DFT results

Formula & Space group & Theory & Result \\
\hline
YHf$_{4}$S$_{8}$ & R$\bar{3}$m & r²SCAN & Y 4d partial density of states at the Fermi level per eV per Y atom 0.37; Hf 5d partial density of states at the Fermi level per eV per Hf atom 0.61; S 3p partial density of states at the Fermi level per eV per S atom 0.081 \\
La$_{2}$Mg$_{5}$Zn$_{12}$ & R$\bar{3}$m & r²SCAN & La 5d partial density of states at the Fermi level per eV per La atom 0.82; La 4f partial density of states at the Fermi level per eV per La atom 0.10; Zn 3d partial density of states at the Fermi level per eV per Zn atom 0.005 \\
Zr$_{2}$VAgN & P4/mmm & r²SCAN & Zr 4d partial density of states at the Fermi level per eV per Zr atom 0.82; V 3d partial density of states at the Fermi level per eV per V atom 0.57; Ag 4d partial density of states at the Fermi level per eV per Ag atom 0.13; N 2p partial density of states at the Fermi level per eV per N atom 0.040 \\
LaVNiP$_{2}$ & I$\bar{4}$m2 & r²SCAN & La 5d partial density of states at the Fermi level per eV per La atom 0.41; La 4f partial density of states at the Fermi level per eV per La atom 0.069; V 3d partial density of states at the Fermi level per eV per V atom 0.50; Ni 3d partial density of states at the Fermi level per eV per Ni atom 0.27; P 3p partial density of states at the Fermi level per eV per P atom 0.093 \\
La$_{2}$IrCu$_{3}$ & Fmmm & r²SCAN & La 5d partial density of states at the Fermi level per eV per La atom 0.85; La 4f partial density of states at the Fermi level per eV per La atom 0.073; Ir 5d partial density of states at the Fermi level per eV per Ir atom 0.33; Cu 3d partial density of states at the Fermi level per eV per Cu atom 0.084 \\
V$_{5}$Ga$_{2}$Si & I4/mcm & r²SCAN & V 3d partial density of states at the Fermi level per eV per V atom 0.42; Ga 4s partial density of states at the Fermi level per eV per Ga atom 0.006; Ga 4p partial density of states at the Fermi level per eV per Ga atom 0.098; Si 3p partial density of states at the Fermi level per eV per Si atom 0.076 \\
MgAuZn$_{4}$ & F$\bar{4}$3m & r²SCAN & Au 5d partial density of states at the Fermi level per eV per Au atom 0.14; Zn 3d partial density of states at the Fermi level per eV per Zn atom 0.010 \\
La$_{3}$Ga$_{4}$Cl & I4/mcm & r²SCAN & La 5d partial density of states at the Fermi level per eV per La atom 0.45; La 4f partial density of states at the Fermi level per eV per La atom 0.085; Ga 4s partial density of states at the Fermi level per eV per Ga atom 0.010; Ga 4p partial density of states at the Fermi level per eV per Ga atom 0.16; Cl 3p partial density of states at the Fermi level per eV per Cl atom 0.025 \\
Y$_{3}$Zn$_{3}$Ga$_{8}$ & Immm & r²SCAN & Y 4d partial density of states at the Fermi level per eV per Y atom 0.62; Zn 3d partial density of states at the Fermi level per eV per Zn atom 0.014; Ga 4s partial density of states at the Fermi level per eV per Ga atom 0.054; Ga 4p partial density of states at the Fermi level per eV per Ga atom 0.18 \\
Y$_{4}$NiCu$_{3}$ & Pmm2 & r²SCAN & Y 4d partial density of states at the Fermi level per eV per Y atom 0.96; Ni 3d partial density of states at the Fermi level per eV per Ni atom 0.25; Cu 3d partial density of states at the Fermi level per eV per Cu atom 0.067 \\
MnCo$_{2}$ & C2/m & r²SCAN & Mn 3d partial density of states at the Fermi level per eV per Mn atom 0.36; Co 3d partial density of states at the Fermi level per eV per Co atom 0.52 \\
BaRu$_{2}$Ge$_{2}$ & Fddd & r²SCAN & Ba 5d partial density of states at the Fermi level per eV per Ba atom 0.15; Ru 4d partial density of states at the Fermi level per eV per Ru atom 0.39; Ge 4s partial density of states at the Fermi level per eV per Ge atom 0.013; Ge 4p partial density of states at the Fermi level per eV per Ge atom 0.15 \\
Sr$_{6}$MgIn & I4/mmm & r²SCAN & Sr 4d partial density of states at the Fermi level per eV per Sr atom 0.61; In 5s partial density of states at the Fermi level per eV per In atom 0.031; In 5p partial density of states at the Fermi level per eV per In atom 0.74 \\
La$_{2}$YCu$_{2}$Ga$_{2}$ & R$\bar{3}$m & r²SCAN & La 5d partial density of states at the Fermi level per eV per La atom 0.90; La 4f partial density of states at the Fermi level per eV per La atom 0.13; Y 4d partial density of states at the Fermi level per eV per Y atom 0.66; Cu 3d partial density of states at the Fermi level per eV per Cu atom 0.090; Ga 4s partial density of states at the Fermi level per eV per Ga atom 0.023; Ga 4p partial density of states at the Fermi level per eV per Ga atom 0.37 \\
Zr$_{6}$PtAl$_{2}$ & P$\bar{6}$2m & r²SCAN & Zr 4d partial density of states at the Fermi level per eV per Zr atom 1.10; Pt 5d partial density of states at the Fermi level per eV per Pt atom 0.17; Al 3p partial density of states at the Fermi level per eV per Al atom 0.35 \\
CrRuAs & Pnma & r²SCAN & Cr 3d partial density of states at the Fermi level per eV per Cr atom 0.035; Ru 4d partial density of states at the Fermi level per eV per Ru atom 0.044; As 4s partial density of states at the Fermi level per eV per As atom 0.003; As 4p partial density of states at the Fermi level per eV per As atom 0.011 \\
LuNi$_{2}$Al$_{3}$ & P6/mmm & r²SCAN & Lu 5d partial density of states at the Fermi level per eV per Lu atom 0.57; Lu 4f partial density of states at the Fermi level per eV per Lu atom 0.002; Ni 3d partial density of states at the Fermi level per eV per Ni atom 0.32; Al 3p partial density of states at the Fermi level per eV per Al atom 0.21 \\
Sc$_{3}$Hf$_{3}$FeAs$_{2}$ & P$\bar{6}$2m & r²SCAN & Sc 3d partial density of states at the Fermi level per eV per Sc atom 0.67; Hf 5d partial density of states at the Fermi level per eV per Hf atom 0.78; Fe 3d partial density of states at the Fermi level per eV per Fe atom 0.37; As 4s partial density of states at the Fermi level per eV per As atom 0.003; As 4p partial density of states at the Fermi level per eV per As atom 0.075 \\
Y$_{10}$Ga$_{3}$Si$_{3}$ & P$\bar{6}$2m & r²SCAN & Y 4d partial density of states at the Fermi level per eV per Y atom 0.54; Ga 4s partial density of states at the Fermi level per eV per Ga atom 0.005; Ga 4p partial density of states at the Fermi level per eV per Ga atom 0.28; Si 3p partial density of states at the Fermi level per eV per Si atom 0.12 \\
BaAgAmS3 & C2/m & r2SCAN+rVV10 & Ag 4d partial density of states at the Fermi level per eV per Ag atom 0.041; Ba 5d partial density of states at the Fermi level per eV per Ba atom 0.053; Am 6d partial density of states at the Fermi level per eV per Am atom 0.033; Am 5f partial density of states at the Fermi level per eV per Am atom 1.45; S 3p partial density of states at the Fermi level per eV per S atom 0.17 \\
MoNi$_{5}$ & P$\bar{6}$2m & r²SCAN & Mo 4d partial density of states at the Fermi level per eV per Mo atom 1.08; Ni 3d partial density of states at the Fermi level per eV per Ni atom 0.97 \\
Sr$_{2}$Pt$_{6}$SiAs & R$\bar{3}$m & r²SCAN & Sr 4d partial density of states at the Fermi level per eV per Sr atom 0.21; Pt 5d partial density of states at the Fermi level per eV per Pt atom 0.26; Si 3p partial density of states at the Fermi level per eV per Si atom 0.33; As 4s partial density of states at the Fermi level per eV per As atom 0.068; As 4p partial density of states at the Fermi level per eV per As atom 0.15 \\
CoPa$_{2}$ZrS$_{5}$ & Cmc2$_{1}$ & r²SCAN & Co 3d partial density of states at the Fermi level per eV per Co atom 0.32; Pa 6d partial density of states at the Fermi level per eV per Pa atom 0.23; Pa 5f partial density of states at the Fermi level per eV per Pa atom 1.02; Zr 4d partial density of states at the Fermi level per eV per Zr atom 0.40; S 3p partial density of states at the Fermi level per eV per S atom 0.030 \\
Ru$_{2}$Zn$_{3}$ & P4$_{1}$32 & r²SCAN & Ru 4d partial density of states at the Fermi level per eV per Ru atom 0.65; Zn 3d partial density of states at the Fermi level per eV per Zn atom 0.009 \\
Ta$_{2}$MnNi$_{9}$ & P4/mmm & r²SCAN & Ta 5d partial density of states at the Fermi level per eV per Ta atom 0.24; Mn 3d partial density of states at the Fermi level per eV per Mn atom 0.025; Ni 3d partial density of states at the Fermi level per eV per Ni atom 0.096 \\
Pt$_{3}$Bi$_{2}$Sb & Cmcm & r²SCAN & Pt 5d partial density of states at the Fermi level per eV per Pt atom 0.31; Bi 6s partial density of states at the Fermi level per eV per Bi atom 0.057; Bi 6p partial density of states at the Fermi level per eV per Bi atom 0.47; Sb 5s partial density of states at the Fermi level per eV per Sb atom 0.059; Sb 5p partial density of states at the Fermi level per eV per Sb atom 0.43 \\
ScCoNi$_{2}$C & P4/mmm & r²SCAN & Sc 3d partial density of states at the Fermi level per eV per Sc atom 0.23; Co 3d partial density of states at the Fermi level per eV per Co atom 0.41; Ni 3d partial density of states at the Fermi level per eV per Ni atom 0.38; C 2p partial density of states at the Fermi level per eV per C atom 0.27 \\
Sr2Cu2Al3 & C2/m & r²SCAN & Sr 4d partial density of states at the Fermi level per eV per Sr atom 0.50; Cu 3d partial density of states at the Fermi level per eV per Cu atom 0.085; Al 3p partial density of states at the Fermi level per eV per Al atom 0.36 \\
Ba3Au4Zn2 & C2/m & r²SCAN & Ba 5d partial density of states at the Fermi level per eV per Ba atom 1.00; Au 5d partial density of states at the Fermi level per eV per Au atom 0.054; Zn 3d partial density of states at the Fermi level per eV per Zn atom 0.006 \\
SrNi$_{6}$Ga$_{4}$ & P$\bar{6}$m2 & r²SCAN & Sr 4d partial density of states at the Fermi level per eV per Sr atom 0.42; Ni 3d partial density of states at the Fermi level per eV per Ni atom 0.60; Ga 4s partial density of states at the Fermi level per eV per Ga atom 0.053; Ga 4p partial density of states at the Fermi level per eV per Ga atom 0.35 \\
Ca2Zn & I4/mcm & r²SCAN & Ca 3d partial density of states at the Fermi level per eV per Ca atom 0.65; Zn 3d partial density of states at the Fermi level per eV per Zn atom 0.004 \\
Ca2YZn2 & P4/mbm & r²SCAN & Ca 3d partial density of states at the Fermi level per eV per Ca atom 0.66; Y 4d partial density of states at the Fermi level per eV per Y atom 1.31; Zn 3d partial density of states at the Fermi level per eV per Zn atom 0.008 \\